[DFT (PBEsol)] lisitsynite (KBSi2O6), at 4.5 GPa (remark: doubtful): hole effective mass mh* harmonically averaged over directions = 9.067 m0
[DFT-LDA] monoclinic ordered Mg0.25Cd0.125Zn0.625O in Cm, No. 8, +1% biaxial strain in the (001) plane: hole effective mass mh* harmonically averaged over directions = 0.753 m0, E_strained − E_unstrained = 1.113 meV per atom, average in-plane stress (σxx + σyy)/2 (tensile > 0) = 1.492 GPa
[LAK] Zn2SSe in P3m1, +1.6% biaxial strain in the (0001) plane, other dimensions held: hole effective mass mh* harmonically averaged over directions = 0.449 m0
[mBJ] orthorhombic ZrHf2O6 in Immm, No. 71 (remark: doubtful): hole effective mass mh* harmonically averaged over directions = 0.746 m0
[r2SCAN+D3(BJ)] demicheleite-(I) (BiSI), -4.5% uniaxial strain along [100], other dimensions held: hole effective mass mh* harmonically averaged over directions = 1.286 m0, E_strained − E_unstrained = 7.984 meV per atom, σ (uniaxial, tension positive) = -1.945 GPa
[PBEsol+D3(BJ)] monoclinic ordered MgS0.1Se0.8Te0.1 in Cm, No. 8 (remark: doubtful): hole effective mass mh* harmonically averaged over directions = 0.747 m0
[rev-vdW-DF2] trigonal ordered MoSe0.5Te1.5 in P3m1, No. 156, +1.5% biaxial strain in the (0001) plane: hole effective mass mh* harmonically averaged over directions = 1.371 m0, average in-plane stress (σxx + σyy)/2 (tensile > 0) = 2.325 GPa
[DFT (r2SCAN)] AlIn2N3 in P-3m1 (remark: doubtful): hole effective mass mh* harmonically averaged over directions = 0.686 m0
[PBE+D3(BJ)] PbSnPSb in R3m: hole effective mass mh* harmonically averaged over directions = 0.263 m0
[DFT (PBEsol)] ordered Ge0.5Sn0.5SSe, two-dimensional structure, +2.4% biaxial strain in its plane: hole effective mass mh* harmonically averaged over directions = 0.373 m0, E_strained − E_unstrained = 11.67 meV per atom, mean in-plane 2D stress (positive = tensile) = 2.054 N/m
[PBE+D3(BJ)] AsTaF8 in Cmmm (remark: doubtful): hole effective mass mh* harmonically averaged over directions = 2.692 m0
[DFT (PBEsol)] monoclinic ordered Hf0.25Ti0.75O2 in Cm, No. 8, +2% biaxial strain in the (100) plane, other dimensions held: hole effective mass mh* harmonically averaged over directions = 1.409 m0, E_strained − E_unstrained = 11.57 meV per atom, average in-plane stress (σxx + σyy)/2 (tensile > 0) = 7.192 GPa
[PBE+D3(BJ)] orthorhombic HfF2I2 in Cmmm, No. 65, at 1.5 GPa: hole effective mass mh* harmonically averaged over directions = 0.637 m0
[DFT-LDA] monoclinic Ta2O5 in Cm, No. 8, +3% shear strain between [100] and [010] (remark: doubtful: the differences between the cells may be largely numerical noise or rounding): hole effective mass mh* harmonically averaged over directions = 2.161 m0
[DFT (PBEsol)] Ba2LaTaO6 in C2/m (remark: doubtful): hole effective mass mh* harmonically averaged over directions = 1.555 m0
[vdW-DF-cx] tetragonal ZrPb2GeO6 in I4mm, No. 107, Amm2 order with 100% unlike pairs (remark: doubtful): hole effective mass mh* harmonically averaged over directions = 0.500 m0